Formula	Symmetry	Method	Lowest empty 4f level in r2SCAN+U [eV]	Position of the highest occupied 4f level (r2SCAN+U) [eV]
Eu2HIF2	P-3m1	r2SCAN+U, with Eu²⁺ and U = 5 eV	11.6	0.9
Eu2OsH6	P6_3mc	r2SCAN+U, with Eu²⁺ and U = 5 eV	10.2	0.1
LiEuAlH6	F-43m	r2SCAN+U, with Eu²⁺ and U = 5 eV	9.6	-0.8
Ba2Eu2Sb2O	I4/mmm	r2SCAN+U, with Eu²⁺ and U = 5 eV	9.2	-1.0
rocksalt europous oxide	-	r2SCAN+U, with Eu²⁺ and U = 5 eV	9.7	-0.5